When wurtzite AlN doped with 33.3% Sc on the cation sites ((0001) film, -2% biaxial strain, Al<sub>32</sub>Sc<sub>16</sub>N<sub>48</sub> SQS cell, homogeneous polarization switching via the h-BN-like structure) is calculated with r2SCAN+rVV10 (remark: this method missed its lab check; real films switch at far lower fields), the intrinsic coercive field from the path's steepest slope (forward) is 31.2 MV/cm and the intrinsic coercive field from the path's steepest slope (backward) is 31.2 MV/cm.

We ran ωB97M-V//ωB97X-D3(BJ) on gaseous W(CF3)Cl5 (name: pentachloro(trifluoromethyl)tungsten) and found that its Cl 3p share of the orbital emptied by vertical ionization is 64 %, its F 2p share of the orbital emptied by vertical ionization is 11 %, its C 2p share of the orbital emptied by vertical ionization is 9 %, its W 5d share of the orbital emptied by vertical ionization is 8 %, its C 2s share of the orbital emptied by vertical ionization is 5 % and its root-mean-square radius of the orbital emptied by vertical ionization is 2.0 Å.